Relaxed structures from a DFT study of P on Al's site in Al4Sb3As (P-43m)

They can include metastable forms and reference structures, such as a clean host or a free molecule. Learned potentials proposed many of the starting structures, and made any amorphous part.

A periodic cell (Al47As12PSb36, charge +1, atomic moments summing to 0.5 μB), relaxed in r2SCAN+rVV10:
96
Lattice="6.0351 12.0703 6.0351 6.0351 6.0351 -12.0703 -6.0351 12.0703 -6.0351" pbc="T T T"
P 1.492 19.596 -16.611
Al 1.4 16.674 -13.527
Al 4.596 25.597 -13.507
As 0.006 12.072 -12.062
Sb -3.018 15.086 -12.066
Sb 3.009 15.12 -12.088
As -0.003 18.102 -12.043
Sb 3.022 21.128 -12.039
Al 4.603 10.615 -10.663
Al 1.452 13.521 -10.62
Al 7.484 13.538 -10.62
Al -1.46 16.646 -10.606
Al 4.584 16.668 -10.621
Al 1.449 19.553 -10.601
Al 4.599 22.704 -10.603
Al 7.485 25.584 -10.618
Sb 0.002 9.051 -9.051
Sb 3.048 12.056 -9.059
Sb 6.028 15.095 -9.053
Sb 6.025 27.151 -9.057
Sb 6.083 9.067 -9.038
Sb -0.014 15.08 -9.024
Sb 3.019 18.104 -9.042
Sb 0 21.122 -9.042
Sb 6.039 21.123 -9.044
Sb 3.018 24.143 -9.044
Al 4.602 7.439 -7.489
Al 1.463 10.61 -7.494
Al -1.455 13.475 -7.466
Al 4.595 13.519 -7.481
Al 1.453 16.653 -7.474
Al 7.476 16.662 -7.483
Al 4.589 19.556 -7.476
Al 10.599 19.551 -7.503
Al 1.45 22.694 -7.476
Al 7.483 22.696 -7.478
Al 4.587 25.584 -7.472
Al 7.531 10.654 -7.447
As 0.006 6.036 -6.027
Sb 3.045 9.045 -6.047
As 0.026 12.066 -6.037
As 6.034 12.069 -6.028
Sb -3.004 15.101 -5.985
Sb 3.027 15.087 -6.033
Sb 9.037 15.081 -6.043
As 0.006 18.105 -6.034
As 6.035 18.106 -6.032
Sb 3.02 21.126 -6.032
Sb 9.051 21.114 -6.037
Al 1.449 7.485 -4.582
Al -1.458 10.638 -4.634
Al 4.595 10.618 -4.581
Al 1.467 13.518 -4.584
Al 7.484 13.517 -4.576
Al 10.601 16.635 -4.585
Al 4.593 16.659 -4.583
Al 1.457 19.553 -4.585
Al 7.479 19.551 -4.585
Al 4.593 22.691 -4.586
Al -1.413 16.689 -4.538
Sb -3.017 6.032 -3.016
Sb 3.011 6.021 -2.987
Sb -0.018 9.085 -3.025
Sb -3.007 12.116 -3.006
Sb 3.026 12.069 -3.015
Sb 0.03 15.093 -3.012
Sb 6.037 15.091 -3.014
Sb 3.024 18.107 -3.016
Sb 9.049 18.098 -3.022
Sb -0.01 21.116 -3.031
Sb 3.011 24.133 -3.019
Al -1.46 7.497 -1.459
Al 1.448 22.671 -1.468
Al 1.406 4.58 -1.43
Al 4.588 7.484 -1.438
Al 1.448 10.633 -1.449
Al 4.593 13.521 -1.445
Al -1.421 13.57 -1.419
Al 1.466 16.668 -1.434
Al 7.482 16.656 -1.439
Al 4.596 19.549 -1.446
As -0.002 6.059 0
Sb 3.015 9.059 -0.006
As -0.002 12.073 0
As 6.037 12.071 0.002
Sb 3.025 15.088 0.006
As 0.003 18.106 0.005
Sb 3.011 21.115 -0.008
Al 4.586 10.627 1.442
Al 1.447 13.526 1.449
Al 7.483 13.516 1.446
Al 4.591 16.66 1.45
Sb 3.02 6.058 3.02
Sb 3.006 12.06 3.007
Sb 6.031 15.079 3.018
As 5.981 12.013 5.983

A periodic cell (Al23As6PSb18, charge +2), relaxed in HSE06:
48
Lattice="-6.0351 -6.0351 6.0351 -6.0351 6.0351 6.0351 -6.0351 0 -12.0703" pbc="T T T"
Al -7.488 -1.446 -10.56
Sb -9.082 -0.031 -9.014
Al -7.49 1.365 -7.465
Sb -9.032 3.005 -6.053
As -12.014 -5.978 -5.975
Sb -9.086 -3.073 -6.031
As -6.046 -0.024 -5.996
P -10.602 -4.574 -4.569
Al -10.618 1.441 -4.585
Al -7.486 -1.474 -4.522
Al -4.593 1.461 -4.545
Sb -12.073 -3.071 -3.055
Sb -9.046 0.012 -3.018
Sb -3.006 0.005 -2.988
Sb -12.081 3.007 -2.996
Al -10.558 -1.476 -1.466
Al -16.599 -1.445 -1.454
Al -13.506 1.366 -1.467
Al -4.584 -1.431 -1.433
Al -7.476 1.46 -1.441
Al -10.672 4.584 -1.433
Sb -9.058 -3.039 0.014
As -12.035 -0.024 -0.033
As -6.039 0.013 0.011
Sb -9.029 3.062 -0.023
Al -13.497 -1.455 1.381
Al -7.487 -1.443 1.439
Al -10.587 1.46 1.418
Al -7.479 4.624 1.449
Al -4.609 1.458 1.488
Sb -12.096 -2.984 3.026
Sb -6.037 -3.032 2.989
Sb -15.117 0.003 2.975
Sb -9.044 0.007 3.003
Sb -12.032 3.007 3.013
Sb -6.05 3.063 3.041
Al -7.494 -4.523 4.589
Al -4.666 -1.468 4.591
Al -10.626 -1.425 4.57
Al -13.505 1.498 4.583
Al -7.495 1.467 4.57
Sb -9.094 -3.023 6.035
As -12.071 0.017 6.015
As -6.043 0.02 6.029
Sb -9.024 3.053 6.028
Al -7.488 -1.465 7.402
Al -10.595 1.461 7.458
Sb -9.027 -0.029 9.018

A periodic cell (Al23As6PSb18, charge +1, net moment 1 μB), relaxed in HSE06 with forces of up to 0.14 eV/Å left:
48
Lattice="-6.0351 -6.0351 6.0351 -6.0351 6.0351 6.0351 -6.0351 0 -12.0703" pbc="T T T"
Al -7.489 1.397 -7.501
Sb -9.053 3.007 -6.067
Sb -9.053 -3.03 -5.996
As -6.046 0.001 -6.028
P -10.587 -4.55 -4.557
Al -10.627 1.445 -4.591
Al -4.606 1.467 -4.578
Al -7.467 -1.443 -4.543
Sb -12.029 -3.028 -3.022
Sb -9.053 0.011 -3.024
Sb -3.044 -0.012 -3.034
Sb -12.103 3.008 -3.017
Al -13.53 1.394 -1.453
Al -7.486 1.458 -1.454
Al -10.672 4.602 -1.471
Al -4.59 -1.451 -1.449
Al -10.569 -1.448 -1.439
Sb -9.049 -3.028 0.014
As -12.056 -0.006 -0.016
As -6.045 -0.004 -0.011
Sb -9.06 3.05 -0.044
Al -7.475 -1.455 1.449
Al -13.533 -1.44 1.395
Al -10.603 1.461 1.426
Al -7.5 4.588 1.437
Al -4.601 1.429 1.454
Sb -6.04 -3.051 3.008
Sb -12.103 -2.988 3.01
Sb -15.095 0.046 3.003
Sb -9.055 -0.007 2.999
Sb -3.039 -0.046 3.031
Sb -12.053 3.008 3.011
Sb -6.06 3.006 2.997
Al -7.513 -4.6 4.562
Al -10.622 -1.451 4.575
Al -4.64 -1.481 4.598
Al -7.5 1.445 4.567
Al -13.495 1.481 4.601
Al -4.596 4.556 4.552
Sb -9.068 -3.044 6.025
As -12.074 -0.015 6.028
As -6.045 0.005 6.026
Sb -9.068 3 6.018
As -6.082 5.978 5.988
Al -7.477 -1.478 7.43
Al -10.614 1.426 7.474
Al -7.518 4.555 7.477
Sb -9.042 -0.045 9.035

A periodic cell (Al23As6PSb18), relaxed in HSE06:
48
Lattice="-6.0351 -6.0351 6.0351 -6.0351 6.0351 6.0351 -6.0351 0 -12.0703" pbc="T T T"
Al -7.485 1.429 -7.535
As -6.035 0.037 -6.061
Sb -9.065 3.021 -6.086
Sb -9.002 -2.968 -5.945
Al -10.625 1.46 -4.593
Al -4.615 1.479 -4.604
P -10.519 -4.455 -4.492
Al -7.427 -1.393 -4.55
Sb -3.077 -0.009 -3.071
Sb -11.968 -2.968 -2.972
Sb -15.088 -0.07 -3.008
Sb -9.05 0.023 -3.023
Sb -12.126 3.016 -3.034
Al -4.582 -1.466 -1.46
Al -7.484 1.46 -1.456
Al -10.671 4.624 -1.506
Al -10.565 -1.398 -1.395
Al -13.551 1.421 -1.438
Sb -9.08 3.048 -0.064
Sb -9.034 -3.012 0.023
As -12.069 0.026 0.011
As -6.04 -0.022 -0.026
Al -13.561 -1.415 1.408
Al -4.584 1.401 1.425
Al -10.607 1.472 1.441
Al -7.519 4.561 1.441
Al -7.456 -1.463 1.468
Sb -6.044 -3.071 3.04
Sb -12.109 -2.979 3.003
Sb -3.021 -0.069 3.006
Sb -9.057 -0.015 3.002
Sb -15.065 0.111 3.038
Sb -6.059 2.949 2.952
Sb -12.063 3.015 3.015
Al -4.681 4.526 4.535
Al -7.515 -4.691 4.558
Al -10.613 -1.468 4.588
Al -4.614 -1.484 4.609
Al -7.502 1.439 4.57
Al -13.469 1.478 4.636
As -6.167 5.869 5.9
Sb -9.037 -3.062 6.016
As -6.041 0.002 6.031
Sb -9.116 2.945 6.023
As -12.074 -0.046 6.055
Al -7.537 4.527 7.391
Al -7.462 -1.485 7.456
Al -10.631 1.391 7.501

A periodic cell (Al23As6PSb18, charge -1, net moment 1 μB), relaxed in HSE06:
48
Lattice="-6.0351 -6.0351 6.0351 -6.0351 6.0351 6.0351 -6.0351 0 -12.0703" pbc="T T T"
Al -7.466 1.44 -7.555
As -6.01 0.045 -6.075
Sb -9.06 3.005 -6.092
Sb -9.009 -2.891 -6
Al -7.417 -1.373 -4.575
Al -10.63 1.458 -4.595
Al -4.589 1.466 -4.606
P -10.437 -4.267 -4.411
Sb -3.054 -0.022 -3.063
Sb -6.059 -3.026 -3.02
Sb -12.015 -2.895 -2.975
Sb -9.05 0.015 -3.023
Sb -12.133 2.999 -3.029
Al -4.59 -1.478 -1.469
Al -7.488 1.458 -1.458
Al -10.654 4.593 -1.502
Al -10.587 -1.38 -1.378
Al -13.573 1.434 -1.417
Sb -9.031 -3.017 -0.001
As -12.09 0.026 0.034
As -6.046 -0.032 -0.033
Sb -9.093 3.02 -0.04
Al -13.565 -1.441 1.43
Al -4.575 1.394 1.399
Al -7.514 4.546 1.433
Al -7.466 -1.471 1.465
Al -10.625 1.456 1.46
Sb -6.05 2.931 2.937
Sb -6.052 -3.072 3.045
Sb -12.093 -3.003 2.996
Sb -3.004 -0.052 2.973
Sb -15.067 0.03 3.046
Sb -9.064 -0.024 3.01
Al -4.698 4.511 4.545
Al -7.478 -4.726 4.585
Al -10.614 -1.482 4.59
Al -4.614 -1.451 4.571
Al -13.494 1.419 4.613
Al -7.506 1.447 4.566
Sb -9.022 -3.072 6.004
As -6.049 0.012 6.02
Sb -9.13 2.935 6.027
As -6.109 5.877 5.956
As -12.074 -0.055 6.053
Al -7.522 4.513 7.373
Al -7.491 -1.453 7.455
Al -10.649 1.389 7.509
Sb -9.083 -0.052 9.081

A periodic cell (Al23As6PSb18, charge -2), relaxed in HSE06:
48
Lattice="-6.0351 -6.0351 6.0351 -6.0351 6.0351 6.0351 -6.0351 0 -12.0703" pbc="T T T"
Sb -9.088 0.001 -8.979
Al -7.366 1.563 -7.637
Al -10.59 -1.491 -7.368
As -6.008 0.084 -6.109
As -12.084 -0.005 -5.998
Sb -8.963 2.969 -6.046
Sb -9 -3.034 -5.92
Al -7.43 -1.381 -4.635
Al -10.572 1.441 -4.602
Al -4.569 1.47 -4.635
Al -13.421 -1.505 -4.46
Sb -11.781 -3.13 -3.199
Sb -3.057 -0.012 -3.052
Sb -6.03 -2.99 -3.041
Sb -15.051 0.035 -3.023
Sb -9.031 -0.015 -3.002
Sb -12.032 3.018 -3.036
Al -10.707 -1.466 -1.494
Al -7.475 1.463 -1.451
Al -10.6 4.656 -1.511
Al -4.587 -1.458 -1.431
Al -13.513 1.52 -1.432
Al -16.436 -1.138 -1.097
Sb -9.05 -2.971 -0.024
As -12.06 0.029 0.002
As -6.032 0.006 0.015
Sb -9.043 3.06 -0.018
P -16.461 0.72 0.709
Al -10.605 1.468 1.437
Al -1.62 -1.561 1.532
Al -13.482 -1.464 1.451
Al -7.47 -1.457 1.478
Al -4.633 1.465 1.513
Al -7.44 4.52 1.526
Sb -15.107 0.043 2.883
Sb -12.021 -3.016 3.027
Sb -9.028 0.029 3.039
Sb -6.04 -3.03 3.083
Sb -5.869 3.128 3.151
Al -13.567 1.485 4.523
Al -7.619 -4.557 4.591
Al -10.609 -1.427 4.627
Al -7.412 1.505 4.578
As -6.497 5.719 5.829
As -12.149 -0.018 6.033
Sb -9.137 2.921 6.048
Sb -9.069 -2.972 6.122
Al -10.697 1.383 7.51

A periodic cell (Al23As6PSb18, charge -4), relaxed in HSE06 with forces of up to 0.11 eV/Å left:
48
Lattice="-6.0351 -6.0351 6.0351 -6.0351 6.0351 6.0351 -6.0351 0 -12.0703" pbc="T T T"
Sb -9.049 0.078 -8.925
Al -7.383 1.673 -7.529
Al -10.514 -1.469 -7.373
P -11.304 -5.197 -6.177
As -5.98 0.118 -6.063
As -12.025 0.014 -5.996
Sb -9.063 3.133 -6.007
Sb -9.124 -3.066 -5.785
Al -7.436 -1.4 -4.678
Al -10.585 1.505 -4.566
Al -13.378 -1.478 -4.473
Al -13.759 4.298 -4.253
Sb -11.782 -3.127 -3.169
Sb -6.008 -2.958 -3.002
Sb -14.991 -0.004 -2.993
Sb -9.007 0.012 -3.011
Sb -2.903 0.086 -3.02
Sb -12.01 2.958 -2.84
Al -10.689 -1.447 -1.478
Al -4.457 -1.43 -1.459
Al -7.44 1.497 -1.472
Al -10.502 4.725 -1.489
Al -16.699 -1.155 -1.283
Al -13.57 1.506 -1.282
As -5.957 0.046 -0.059
Sb -8.98 -2.951 -0.041
Sb -9.049 3.031 0.004
As -12.063 -0.004 0.083
Al -10.527 -4.548 1.418
Al -7.402 -1.384 1.405
Al -4.516 1.46 1.435
Al -10.611 1.467 1.481
Al -7.453 4.524 1.497
Al -13.567 -1.364 1.591
Sb -15.197 0.245 2.89
Sb -11.992 -2.984 3.011
Sb -5.988 -2.912 2.996
Sb -8.974 0.041 3.034
Sb -5.881 3.052 3.044
Al -13.517 1.385 4.545
Al -10.503 -1.477 4.625
Al -7.39 1.515 4.623
Al -7.194 -4.622 4.683
As -6.932 5.113 5.745
As -12.07 -0.077 6.044
Sb -8.892 -3.042 6.06
Sb -9.172 2.848 6.105
Al -10.691 1.329 7.575

A periodic cell (Al23As6PSb18, charge -3, net moment 1 μB), relaxed in HSE06 with forces of up to 0.18 eV/Å left:
48
Lattice="-6.0351 -6.0351 6.0351 -6.0351 6.0351 6.0351 -6.0351 0 -12.0703" pbc="T T T"
Sb -9.068 0.014 -8.98
Al -7.336 1.559 -7.62
Al -10.522 -1.508 -7.348
As -5.981 0.061 -6.124
As -12.039 -0.008 -6.001
Sb -8.925 2.971 -6.032
Sb -9.087 -3.108 -5.813
Al -7.442 -1.408 -4.692
Al -4.593 1.499 -4.669
Al -10.556 1.463 -4.589
Al -13.375 -1.504 -4.461
Sb -11.749 -3.165 -3.216
Sb -3.097 0.008 -3.098
Sb -6.051 -2.995 -3.027
Sb -14.986 0.023 -3.007
Sb -9.011 -0.024 -3.011
Sb -12.018 3.061 -3.031
Al -10.694 -1.474 -1.502
Al -4.578 -1.47 -1.451
Al -7.467 1.467 -1.455
Al -10.505 4.696 -1.54
Al -13.519 1.576 -1.39
Al -16.447 -1.208 -1.166
Sb -9.015 -2.97 -0.033
As -12.055 0.03 0.004
As -6.019 0 0.001
Sb -9.038 3.046 -0.002
P -16.725 0.473 0.516
Al -7.455 -1.457 1.479
Al -1.607 -1.53 1.503
Al -13.541 -1.378 1.511
Al -4.617 1.449 1.499
Al -10.612 1.468 1.453
Al -7.445 4.525 1.533
Sb -15.12 0.21 2.909
Sb -12.033 -2.988 3.019
Sb -9.017 0.027 3.048
Sb -6.017 -3.015 3.092
Sb -5.881 3.093 3.137
Al -7.682 -4.516 4.53
Al -10.605 -1.424 4.638
Al -13.509 1.411 4.585
Al -7.406 1.488 4.606
As -6.66 5.631 5.61
Sb -9.065 -2.952 6.133
As -12.088 -0.025 6.103
Sb -9.135 2.917 6.062
Al -10.649 1.372 7.561

A periodic cell (Al23As6PSb18, charge +2), relaxed in DD-RSH-CAM with forces of up to 0.12 eV/Å left:
48
Lattice="-6.0351 -6.0351 6.0351 -6.0351 6.0351 6.0351 -6.0351 0 -12.0703" pbc="T T T"
Al -7.482 -1.439 -10.564
Sb -9.084 -0.038 -9.01
Al -7.486 1.363 -7.463
Sb -9.035 3.004 -6.056
As -12.014 -5.974 -5.973
Sb -9.079 -3.07 -6.041
As -6.047 -0.026 -5.989
P -10.594 -4.567 -4.565
Al -10.619 1.442 -4.584
Al -7.489 -1.478 -4.522
Al -4.598 1.46 -4.54
Sb -12.083 -3.069 -3.053
Sb -9.047 0.016 -3.017
Sb -3.006 0.001 -2.983
Sb -12.083 3.006 -2.994
Al -10.56 -1.48 -1.471
Al -13.505 1.362 -1.466
Al -16.604 -1.436 -1.446
Al -4.59 -1.431 -1.431
Al -7.473 1.459 -1.44
Al -10.674 4.591 -1.435
Sb -9.06 -3.042 0.017
As -12.028 -0.026 -0.036
As -6.039 0.014 0.014
Sb -9.026 3.069 -0.029
Al -13.497 -1.453 1.374
Al -7.486 -1.446 1.437
Al -10.584 1.462 1.41
Al -7.477 4.628 1.448
Al -4.613 1.456 1.497
Sb -12.1 -2.978 3.027
Sb -6.035 -3.036 2.986
Sb -15.11 -0.008 2.974
Sb -9.044 0.006 3
Sb -12.029 3.003 3.011
Sb -6.054 3.069 3.046
Al -7.489 -4.525 4.595
Al -4.67 -1.472 4.598
Al -10.625 -1.424 4.572
Al -13.507 1.495 4.581
Al -7.495 1.466 4.571
Sb -9.101 -3.027 6.037
As -12.07 0.018 6.013
As -6.043 0.025 6.029
Sb -9.022 3.058 6.027
Al -7.485 -1.468 7.396
Al -10.592 1.459 7.453
Sb -9.027 -0.034 9.013

A periodic cell (Al23As6PSb18, charge +1, net moment 1 μB), relaxed in DD-RSH-CAM with forces of up to 0.13 eV/Å left:
48
Lattice="-6.0351 -6.0351 6.0351 -6.0351 6.0351 6.0351 -6.0351 0 -12.0703" pbc="T T T"
Al -7.49 1.394 -7.501
Sb -9.053 3.009 -6.071
Sb -9.05 -3.027 -6.001
As -6.048 0.003 -6.025
P -10.591 -4.549 -4.56
Al -10.627 1.447 -4.592
Al -4.609 1.466 -4.573
Al -7.467 -1.444 -4.545
Sb -12.037 -3.028 -3.017
Sb -9.053 0.013 -3.025
Sb -3.041 -0.015 -3.031
Sb -12.103 3.006 -3.015
Al -13.531 1.391 -1.451
Al -7.483 1.455 -1.454
Al -10.675 4.608 -1.471
Al -10.57 -1.451 -1.441
Al -4.595 -1.45 -1.449
Sb -9.059 3.053 -0.053
Sb -9.051 -3.033 0.015
As -12.053 -0.008 -0.019
As -6.044 -0.002 -0.008
Al -7.476 -1.455 1.445
Al -13.534 -1.435 1.392
Al -10.602 1.462 1.418
Al -7.499 4.589 1.434
Al -4.6 1.429 1.459
Sb -6.041 -3.054 3.004
Sb -12.108 -2.983 3.011
Sb -3.042 -0.057 3.033
Sb -15.093 0.039 3.004
Sb -9.056 -0.007 2.996
Sb -12.053 3.002 3.008
Sb -6.061 3.01 3
Al -7.506 -4.601 4.569
Al -4.646 -1.485 4.605
Al -10.624 -1.447 4.576
Al -7.499 1.445 4.568
Al -13.495 1.476 4.601
Al -4.598 4.563 4.557
Sb -9.072 -3.045 6.022
As -12.073 -0.014 6.03
As -6.047 0.008 6.028
Sb -9.068 3.004 6.015
As -6.069 5.991 6.001
Al -7.472 -1.484 7.426
Al -10.61 1.424 7.472
Al -7.512 4.558 7.474
Sb -9.039 -0.051 9.032

A periodic cell (Al23As6PSb18), relaxed in DD-RSH-CAM with forces of up to 0.15 eV/Å left:
48
Lattice="-6.0351 -6.0351 6.0351 -6.0351 6.0351 6.0351 -6.0351 0 -12.0703" pbc="T T T"
Al -10.643 -1.485 -7.458
Al -7.483 1.433 -7.531
As -6.034 0.04 -6.054
Sb -9.065 3.018 -6.077
Sb -9.012 -2.979 -5.958
Al -13.493 -1.483 -4.608
Al -7.434 -1.401 -4.559
Al -10.626 1.454 -4.591
Al -4.61 1.482 -4.599
P -10.571 -4.508 -4.544
Sb -3.07 -0.015 -3.064
Sb -11.983 -2.981 -2.983
Sb -15.085 -0.057 -3.011
Sb -9.049 0.017 -3.023
Sb -12.118 3.014 -3.03
Al -4.588 -1.462 -1.455
Al -7.485 1.462 -1.458
Al -10.669 4.627 -1.501
Al -10.571 -1.411 -1.403
Al -13.546 1.425 -1.434
Sb -9.081 3.046 -0.06
Sb -9.031 -3.013 0.02
As -12.067 0.02 0.007
As -6.041 -0.013 -0.023
Al -13.56 -1.415 1.412
Al -4.587 1.409 1.43
Al -10.612 1.47 1.44
Al -7.515 4.563 1.435
Al -7.455 -1.458 1.467
Sb -6.038 -3.066 3.036
Sb -12.105 -2.98 3.004
Sb -3.025 -0.059 3.011
Sb -9.056 -0.011 3.003
Sb -15.08 0.093 3.024
Sb -12.066 3.015 3.015
Sb -6.062 2.962 2.964
Al -4.655 4.533 4.537
Al -7.512 -4.674 4.557
Al -10.61 -1.467 4.589
Al -7.496 1.436 4.575
Al -13.481 1.469 4.622
As -6.141 5.895 5.927
Sb -9.035 -3.059 6.021
As -12.074 -0.042 6.048
As -6.04 -0.002 6.031
Sb -9.107 2.955 6.02
Al -7.536 4.53 7.415
Al -10.63 1.394 7.495

A periodic cell (Al23As6PSb18, charge -1, net moment 1 μB), relaxed in DD-RSH-CAM with forces of up to 0.12 eV/Å left:
48
Lattice="-6.0351 -6.0351 6.0351 -6.0351 6.0351 6.0351 -6.0351 0 -12.0703" pbc="T T T"
Al -7.463 1.44 -7.553
As -6.014 0.041 -6.071
Sb -9.053 3.004 -6.089
Sb -9.007 -2.9 -5.994
Al -7.415 -1.38 -4.567
Al -10.63 1.462 -4.597
Al -4.595 1.466 -4.601
P -10.506 -4.315 -4.479
Sb -3.047 -0.015 -3.055
Sb -12.008 -2.904 -2.974
Sb -9.056 0.011 -3.027
Sb -12.129 2.997 -3.021
Al -4.591 -1.47 -1.468
Al -7.491 1.457 -1.46
Al -10.653 4.603 -1.503
Al -10.577 -1.39 -1.374
Al -13.571 1.433 -1.416
Sb -9.028 -3.024 0.009
As -12.087 0.021 0.029
As -6.044 -0.022 -0.033
Sb -9.092 3.025 -0.043
Al -13.565 -1.435 1.43
Al -4.574 1.398 1.408
Al -7.516 4.552 1.432
Al -7.463 -1.463 1.462
Al -10.622 1.454 1.455
Sb -6.052 2.939 2.943
Sb -6.05 -3.069 3.038
Sb -12.096 -2.997 3
Sb -3.007 -0.055 2.984
Sb -15.087 0.044 3.022
Sb -9.059 -0.018 3.013
Sb -12.086 3.004 3.018
Al -4.679 4.509 4.544
Al -7.474 -4.708 4.587
Al -10.615 -1.475 4.59
Al -4.614 -1.463 4.58
Al -13.504 1.418 4.603
Al -7.5 1.448 4.575
Sb -9.026 -3.069 6.006
As -12.08 -0.05 6.047
As -6.045 0.007 6.026
Sb -9.125 2.944 6.026
As -6.101 5.88 5.962
Al -7.521 4.51 7.392
Al -7.485 -1.464 7.457
Al -10.645 1.391 7.505
Sb -9.075 -0.051 9.075

A periodic cell (Al23As6PSb18, charge -2), relaxed in DD-RSH-CAM:
48
Lattice="-6.0351 -6.0351 6.0351 -6.0351 6.0351 6.0351 -6.0351 0 -12.0703" pbc="T T T"
Sb -9.089 0.002 -8.976
Al -7.36 1.564 -7.643
Al -10.592 -1.493 -7.365
As -6.009 0.085 -6.11
As -12.085 -0.005 -5.997
Sb -8.96 2.967 -6.049
Sb -9.007 -3.039 -5.912
Al -7.43 -1.381 -4.636
Al -10.572 1.44 -4.603
Al -4.57 1.469 -4.636
Al -13.416 -1.509 -4.459
Sb -11.768 -3.139 -3.211
Sb -3.056 -0.013 -3.052
Sb -6.03 -2.99 -3.042
Sb -15.05 0.033 -3.026
Sb -9.032 -0.018 -3.001
Sb -12.032 3.017 -3.034
Al -10.711 -1.468 -1.496
Al -7.475 1.462 -1.45
Al -10.6 4.659 -1.512
Al -4.588 -1.457 -1.43
Al -13.515 1.519 -1.43
Al -16.434 -1.136 -1.095
Sb -9.051 -2.97 -0.026
As -12.06 0.028 0.001
As -6.032 0.007 0.015
Sb -9.043 3.062 -0.019
P -16.464 0.719 0.709
Al -10.606 1.467 1.435
Al -1.62 -1.56 1.534
Al -13.484 -1.462 1.451
Al -7.469 -1.456 1.477
Al -4.635 1.465 1.515
Al -7.438 4.518 1.527
Sb -15.111 0.051 2.88
Sb -12.021 -3.015 3.027
Sb -9.028 0.031 3.04
Sb -6.039 -3.03 3.082
Sb -5.863 3.133 3.157
Al -13.566 1.485 4.524
Al -7.62 -4.554 4.592
Al -10.609 -1.426 4.627
Al -7.409 1.506 4.578
As -6.498 5.721 5.829
As -12.151 -0.019 6.033
Sb -9.136 2.921 6.047
Sb -9.07 -2.97 6.126
Al -10.699 1.382 7.508

A periodic cell (Al23As6PSb18, charge -4), relaxed in DD-RSH-CAM with forces of up to 0.10 eV/Å left:
48
Lattice="-6.0351 -6.0351 6.0351 -6.0351 6.0351 6.0351 -6.0351 0 -12.0703" pbc="T T T"
Sb -9.048 0.08 -8.923
Al -7.379 1.675 -7.532
Al -10.516 -1.468 -7.371
P -11.301 -5.191 -6.167
As -5.982 0.118 -6.064
As -12.027 0.014 -5.995
Sb -9.062 3.133 -6.01
Sb -9.133 -3.073 -5.78
Al -7.438 -1.401 -4.679
Al -10.585 1.504 -4.568
Al -13.377 -1.48 -4.472
Al -13.76 4.295 -4.248
Sb -11.772 -3.137 -3.182
Sb -6.008 -2.957 -3.003
Sb -14.991 -0.004 -2.992
Sb -9.007 0.012 -3.011
Sb -2.9 0.089 -3.016
Sb -12.008 2.957 -2.837
Al -10.691 -1.45 -1.481
Al -4.457 -1.428 -1.459
Al -7.44 1.497 -1.472
Al -10.502 4.73 -1.49
Al -16.697 -1.15 -1.278
Al -13.569 1.505 -1.279
As -5.957 0.046 -0.059
Sb -8.98 -2.951 -0.043
Sb -9.051 3.033 0.002
As -12.064 -0.008 0.083
Al -10.528 -4.549 1.418
Al -7.402 -1.384 1.403
Al -4.518 1.459 1.435
Al -10.613 1.466 1.479
Al -7.453 4.522 1.498
Al -13.569 -1.363 1.591
Sb -15.206 0.253 2.88
Sb -11.992 -2.983 3.011
Sb -5.987 -2.913 2.997
Sb -8.972 0.042 3.033
Sb -5.876 3.055 3.047
Al -13.518 1.383 4.541
Al -10.502 -1.475 4.624
Al -7.388 1.516 4.623
Al -7.192 -4.62 4.687
As -6.93 5.116 5.748
As -12.074 -0.08 6.041
Sb -8.892 -3.042 6.061
Sb -9.171 2.848 6.105
Al -10.694 1.325 7.572

A periodic cell (Al23As6PSb18, charge -3, net moment 1 μB), relaxed in DD-RSH-CAM with forces of up to 0.13 eV/Å left:
48
Lattice="-6.0351 -6.0351 6.0351 -6.0351 6.0351 6.0351 -6.0351 0 -12.0703" pbc="T T T"
Sb -9.068 0.014 -8.976
Al -7.331 1.561 -7.626
Al -10.523 -1.51 -7.344
As -5.984 0.062 -6.126
As -12.039 -0.01 -5.999
Sb -8.923 2.969 -6.033
Sb -9.095 -3.116 -5.803
Al -7.443 -1.408 -4.694
Al -4.595 1.498 -4.671
Al -10.557 1.462 -4.589
Al -13.37 -1.508 -4.459
Sb -11.734 -3.176 -3.228
Sb -3.097 0.008 -3.098
Sb -6.053 -2.996 -3.028
Sb -14.984 0.022 -3.008
Sb -9.012 -0.027 -3.011
Sb -12.018 3.06 -3.03
Al -10.698 -1.477 -1.504
Al -4.579 -1.47 -1.451
Al -7.467 1.466 -1.455
Al -10.506 4.699 -1.542
Al -13.521 1.577 -1.387
Al -16.445 -1.207 -1.163
Sb -9.016 -2.969 -0.035
As -12.055 0.03 0.003
As -6.019 0 0.001
Sb -9.039 3.048 -0.004
P -16.723 0.475 0.517
Al -7.455 -1.456 1.478
Al -1.606 -1.528 1.505
Al -13.543 -1.375 1.511
Al -4.619 1.448 1.5
Al -10.612 1.467 1.451
Al -7.444 4.524 1.534
Sb -15.127 0.219 2.903
Sb -12.034 -2.987 3.018
Sb -9.016 0.028 3.048
Sb -6.016 -3.014 3.093
Sb -5.875 3.098 3.142
Al -7.683 -4.513 4.531
Al -10.606 -1.423 4.638
Al -13.51 1.411 4.584
Al -7.403 1.488 4.606
As -6.657 5.635 5.612
Sb -9.066 -2.95 6.138
As -12.091 -0.025 6.102
Sb -9.134 2.916 6.062
Al -10.651 1.37 7.56
